Crystal  Method  Remark  Result  measured
film of PtCoO2(0001) (R-3m) on Mg2V2O7(010) (P-1)  r2SCAN+rVV10 with HSE06 band edges  this method failed a lab check: a barrier's change between two metals on one substrate  n-SBH 0.848 eV; p-SBH 3.37 eV  -
film of W(110) (Im-3m) on SrAl4O7(001) (C2/c)  r2SCAN+rVV10 with HSE06 band edges  this method failed a lab check: a barrier's change between two metals on one substrate  n-SBH 1.45 eV; p-SBH 4.14 eV  -
film of Au(111) (Fm-3m) on NaI(100) (Fm-3m), coincidence cell 2  r2SCAN+rVV10 with HSE06 band edges  this method failed a lab check: a barrier's change between two metals on one substrate  n-SBH 2.65 eV; p-SBH 1.82 eV  -
Ir(001)/orthorhombic perovskite-structured LaInO3(001) interface  r2SCAN+rVV10 with HSE06 band edges  -  n-SBH 1.78 eV  -
CaSi on top of Cd2SeTe(001)  r2SCAN with HSE06 band edges  this method failed a lab check: a barrier's change between two contacts on one III–V crystal; this method failed a lab check: a barrier's change between two nitrides or other such compounds on Si or Ge  n-SBH -0.407 eV; p-SBH 1.50 eV  -
film of Pm(0001) (P63/mmc) on Li2O(111) (Fm-3m)  r2SCAN+rVV10 with HSE06 band edges  this method failed a lab check: a barrier's change between two metals on one substrate; 4f levels left out  n-SBH 2.32 eV; p-SBH 4.35 eV  -
film of Al(111) (Fm-3m) on GaSb(110) (F-43m)  r2SCAN+rVV10 with HSE06 band edges  this method failed a lab check: a barrier's change between two metals on one substrate  n-SBH 0.452 eV; p-SBH 0.162 eV  Al on GaSb: Schottky barrier for electrons = 0.6 eV (300 K, n-type; average where reported values spread)
Rh(001)/Pb-terminated tetragonal perovskite-structured PbTiO3(100) interface  r2SCAN+rVV10 with HSE06 band edges  -  n-SBH 1.45 eV  -
film of Ti(10-10) (P63/mmc) on AgInO2(01-12) (R-3m)  r2SCAN+rVV10 with HSE06 band edges  this method failed a lab check: a barrier's change between two metals on one substrate  n-SBH -0.415 eV; p-SBH 2.03 eV  -
film of TiSi(210) (Pnma) on In2O3(100) (Ia-3), coincidence cell 2  r2SCAN+rVV10 with HSE06 band edges  this method failed a lab check: a barrier's change between two metals on one substrate  n-SBH -0.514 eV; p-SBH 3.12 eV  -
film of FeCo(110) (Pm-3m) on Y2Si2O7(110) (C2/m)  r2SCAN+rVV10 with HSE06 band edges  this method failed a lab check: a barrier's change between two metals on one substrate  n-SBH 2.31 eV; p-SBH 4.30 eV  -
film of Zr3AlN(010) (Cmcm) on ZnS(110) (F-43m)  r2SCAN+rVV10 with HSE06 band edges  this method failed a lab check: a barrier's change between two metals on one substrate  n-SBH 1.02 eV; p-SBH 2.38 eV  -
film of NbAs2(001) (C2/m) on CaO2H2(0001) (P-3m1)  r2SCAN+rVV10 with HSE06 band edges  this method failed a lab check: a barrier's change between two metals on one substrate  n-SBH 0.935 eV; p-SBH 5.21 eV  -
PdCoO2 on top of Ga2AsSb(001)  r2SCAN with HSE06 band edges  this method failed a lab check: a barrier's change between two contacts on one III–V crystal; this method failed a lab check: a barrier's change between two nitrides or other such compounds on Si or Ge  n-SBH 0.284 eV; p-SBH 0.128 eV  -
Pnma SrRuO3(010) on F-43m BeTe(100), fit 2  r2SCAN+rVV10 with HSE06 band edges  this method failed a lab check: a barrier's change between two metals on one substrate  n-SBH 1.85 eV; p-SBH 0.537 eV  -
film of In(110) (I4/mmm) on Cu3TaS4(100) (P-43m)  r2SCAN+rVV10 with HSE06 band edges  this method failed a lab check: a barrier's change between two metals on one substrate  n-SBH 1.11 eV; p-SBH 1.74 eV  -